Computed values

gas-phase ion-pair formation e⁻ + APTES → CH3CH2OSi(OCH2CH3)CH2CH2CH2NH2⁺ (rearranged) + OEt⁻ + e⁻, parent molecule: (3-aminopropyl)triethoxysilane | r²SCAN-D4//ωB97X-D3(BJ) (remark: not checked against measurements) | thermodynamic threshold (T = 0 K): 7.11 eV
amorphous In-Zn oxide (In:Zn = 1:1), O atom (bonded to 3 In; 2.49 Å from the defect) at interstitial H (charge +1; as a hydroxyl; nearest metals Zn at 2.5 Å, Zn at 2.5 Å, In at 2.8 Å, In at 2.9 Å and In at 3.1 Å) | HSE06 on r²SCAN geometries (remark: such values missed their lab check; a learned potential made the glass) | ¹⁷O quadrupolar coupling constant C_Q: 5.38 MHz
gaseous MoCl4(NCMe)2, NCMe: acetonitrile | PBE0-D3(BJ) | d(Mo-Cl), centre to ligand: 2.331 Å | d(Mo-N), centre to ligand: 2.105 Å | IAO atomic charge at the Mo center: 1.22 e | atoms-in-molecules (AIM) charge of the central Mo atom: 2.09 e
wurtzite GaN (P63mc), Zr on Ga's site | DD-RSH-CAM (remark: a further charge may be stable; this method missed its lab check) | q_max (stable charge states): 1 e | minimum stable charge state: 0.00 e
O-adsorbed W(110) (θ = 3.5 O/nm², initially adsorbate-free surface), reaction 1/2 O2(g) → O(surface), lateral cell area of 0.85 nm² | RPBE//r²SCAN+rVV10 (remark: r2SCAN+rVV10 missed its lab check) | coverage-averaged reaction energy, 0 → this coverage: -3.88 eV | incremental reaction energy, averaged from 1.2 per nm² up to this coverage: -3.92 eV
c-indium oxide, substitutional Ta on the In site, charge +2, on the In site with 6 O at 2.13 to 2.23 Å, atom: O with 1 Ta at 1.97 Å and 3 In at 2.25 to 2.37 Å, 2.0 Å from the defect | r²SCAN ΔSCF (remark: such values missed their lab check) | O 1s XPS chemical shift relative to the defect-free host: 1.26 eV | initial-state O 1s binding-energy shift with respect to the pristine crystal: 1.24 eV | final-state relaxation contribution to the O 1s BE shift from the perfect-lattice value: 0.02 eV
O at the Σ13 (31-40)[0001] STGB in hcp Ru, 0.83 nm² per solute atom | DFT-r2SCAN (remark: only its sign was checked against measurements; the host has moments that may be an artifact) | solute-induced change in the work of separation per solute atom in the Rice-Wang model, solute staying where cleavage leaves it (negative = embrittling): -2.21 eV | ΔW_sep per unit area, no solute redistribution after cleavage: -0.43 J m⁻²
perovskite SrHfO3 with 1 Y for Hf and 1 Ta for Hf in 8 formula units, lowest arrangement found, stress-free, space group P-1 | r²SCAN+rVV10 (remark: not checked against measurements) | relative contribution of O orbitals to the VB edge: 0.86 | relative contribution of Y orbitals to the VB edge: 0.10 | relative contribution of Ta orbitals to the CB edge: 0.47 | relative contribution of Hf orbitals to the CB edge: 0.39 | relative contribution of O orbitals to the CB edge: 0.09 | relative contribution of Sr orbitals to the CB edge: 0.05
gaseous BBr3(NCMe), name: (acetonitrile)tribromoboron | binary-encounter-Bethe (BEB) theory on Hartree-Fock orbitals with an ωB97M-V threshold (remark: not checked against measurements) | Maxwellian-averaged ionization rate coefficient at an electron temperature of 2 eV: 7.8e-16 m³/s | Maxwellian-averaged ionization rate coefficient at an electron temperature of 3 eV: 5.8e-15 m³/s | Maxwellian-averaged ionization rate coefficient at an electron temperature of 5 eV: 3.4e-14 m³/s | Maxwellian-averaged ionization rate coefficient at an electron temperature of 10 eV: 1.6e-13 m³/s
CH2CHCH* -> CHCHCH* + H* on RhSi(011) with the MnP structure, Si-terminated, in the b < a < c setting | optB88-vdW//rev-vdW-DF2 (remark: the same calculation in rev-vdW-DF2 missed its lab check) | ETS − EIS, with the adsorbed reactant as initial state: 0.78 eV
amorphous WO3 with 4.1 OH per nm² (a model of tungsten's native oxide), reaction H2 → H* + H*, 1.46 nm² cell | optB88-vdW//r²SCAN+rVV10 (remark: not checked against measurements; one patch of a glass that a learned potential made) | energy change of reaction from isolated reactants to adsorbed products: 0.99 eV
NiSi (nickel monosilicide) (Pnma), substitutional Ru on the Si site, chemical potentials bounded by the elemental phases or spontaneous vacancy formation, competing compounds not considered | optB86b-vdW on r²SCAN geometries (remark: not checked against measurements) | heat of solution of bulk ruthenium at the Ni-rich limit: 1.48 eV | heat of solution of bulk ruthenium at the Si-rich limit: 2.46 eV